DFT results

palmierite-type strontium orthovanadate | r2SCAN (remark: has imaginary modes) | high-frequency dielectric constant 3.59 | refractive index 1.89 | birefringence Δn 0.012 | sub-bandgap reflectance 0.096 | electronic polarizability 20.2 Å³ per formula unit | highest polar longitudinal optical phonon frequency 973 cm^-1
CaTe2O5 (P21/c, no. 14) | HSE06 | high-frequency dielectric constant 3.40 | refractive index 1.84 | birefringence Δn 0.160 | sub-bandgap reflectance 0.088 | electronic polarizability 14.5 Å³ per formula unit
C3H8CaNO7P (P21, no. 4) | r²SCAN and r²SCAN+rVV10 | high-frequency dielectric constant 2.56 | phonon contribution to the static permittivity 2.91 | refractive index 1.60 | birefringence Δn 0.073 | sub-bandgap reflectance 0.053 | electronic polarizability 15.4 Å³ per formula unit
Au2(SeO3)2(SeO4) (Cmc21) | HSE06 | high-frequency dielectric constant 3.96 | refractive index 1.99 | birefringence Δn 0.416 | sub-bandgap reflectance 0.110 | electronic polarizability 25.8 Å³ per formula unit
cubic perovskite cesium europium chloride | HSE06 | high-frequency dielectric constant 2.66 | refractive index 1.63 | birefringence Δn 0.000 | sub-bandgap reflectance 0.057 | electronic polarizability 14.8 Å³ per formula unit
MnZrSe3 (manganese zirconium selenide) (P21/m, no. 11) | r²SCAN+rVV10 and PBEsol+U | high-frequency dielectric constant 14.8 | phonon contribution to the static permittivity 25.0 | refractive index 3.85 | birefringence Δn 0.755 | sub-bandgap reflectance 0.346 | electronic polarizability 22.9 Å³ per formula unit
Mg4FeO5 (P-1) | r²SCAN+U and HSE06 | high-frequency dielectric constant 3.29 | phonon contribution to the static permittivity 7.56 | refractive index 1.81 | birefringence Δn 0.014 | sub-bandgap reflectance 0.084 | electronic polarizability 9.81 Å³ per formula unit
Y2MgPtO6 (yttrium magnesium platinum oxide) (P21/c, no. 14) | r2SCAN | high-frequency dielectric constant 4.73 | phonon contribution to the static permittivity 10.4 | refractive index 2.18 | birefringence Δn 0.054 | sub-bandgap reflectance 0.137 | electronic polarizability 15.2 Å³ per formula unit
KLiZnO2 (C2/m) | HSE06 | high-frequency dielectric constant 3.03 | refractive index 1.74 | birefringence Δn 0.055 | sub-bandgap reflectance 0.073 | electronic polarizability 6.13 Å³ per formula unit
LiNdTi2O6 (Pmc21) | HSE06 | high-frequency dielectric constant 4.74 | refractive index 2.18 | birefringence Δn 0.088 | sub-bandgap reflectance 0.137 | electronic polarizability 14.9 Å³ per formula unit
C10H10LiNO3 (C2, no. 5) | r²SCAN and r²SCAN+rVV10 | high-frequency dielectric constant 2.90 | phonon contribution to the static permittivity 0.83 | refractive index 1.70 | birefringence Δn 0.235 | sub-bandgap reflectance 0.068 | electronic polarizability 21.0 Å³ per formula unit
monazite-type bismuth phosphate (P21/c, no. 14) | HSE06 | high-frequency dielectric constant 4.02 | refractive index 2.00 | birefringence Δn 0.058 | sub-bandgap reflectance 0.112 | electronic polarizability 8.89 Å³ per formula unit